## TiC [No. 225], Y substitutional on Ti (Y_{Ti}), chemical potentials bounded by the elemental phases or spontaneous vacancy formation, competing compounds not considered
RPBE on r²SCAN geometries results
remark: not checked against measurements
dissolution energy of Y from bulk Y (Ti-rich): 1.96 eV
dissolution energy of Y from bulk Y (C-rich): 1.46 eV

## the reaction Pt(C2H5)F5* → PtF5* + C2H5* on Pt(111)
rev-vdW-DF2 results
remark: this method missed its lab check; only an estimate, as no saddle converged
transition-state energy relative to the adsorbed reactant: 1.78 eV

## rutile TiO₂ codoped with 3 Sb_Ti and 1 Li_Ti per 16 f.u., lowest-energy configuration found, zero stress, space group C2
r²SCAN+rVV10 results
remark: not checked against measurements; the rutile cell can't hold a distortion that may lower it
average Ti–ligand bond length: 1.948 Å
shortest Ti–X bond (X = any bonded atom): 1.813 Å
effective co-ordination number of titanium: 5.7
largest deviation of Ti from its ideal lattice site: 0.14 Å
average Sb–ligand bond length: 1.980 Å
shortest Sb–X bond (X = any bonded atom): 1.937 Å

## AlN(10-10), with one NH2 on each top Al and one H on each top N, reaction N-AlH2(NMe3)* + NH3 → N-AlH(NH2)(NMe3)* + H2 (co-reactant's ligand exchange; following N-H* + AlH3(NMe3) → N-AlH2(NMe3)* + H2; the grafted Al is bonded to one N and two NH2 of the surface), 0.93 nm² cell
r²SCAN+rVV10 results
calculated pre-reaction bandgap of the thin slab with surface states included: 4.06 eV